2 QL α-In2Se3 film (octahedral sides out, tetrahedral sides in) sheared from AcBbA BcCaB to AcBbA CaAbC stacking order, +2% equibiaxial strain, bottom-up stacking notation, uppercase anions | optB86b-vdW (remark: not checked against measurements) | monolayer 2D elastic constant C11: 58.5 N/m | monolayer 2D elastic constant C12: 22.1 N/m
R-stacked bilayer WS2 sliding from the AbA BcB to the AbA CaC configuration, P⊥ = 4 GPa, sites bottom → top, anions uppercase | r2SCAN+rVV10 (remark: not checked against measurements) | monolayer 2D elastic constant C11: 159.1 N/m | monolayer 2D elastic constant C12: 35.3 N/m
R-type H-MoTe2 homobilayer undergoing interlayer translation from AbA BcB to AbA CaC registry, P⊥ = 4 GPa, sites bottom → top, anions uppercase | r2SCAN+rVV10 (remark: not checked against measurements) | monolayer 2D elastic constant C11: 90.9 N/m | monolayer 2D elastic constant C12: 20.8 N/m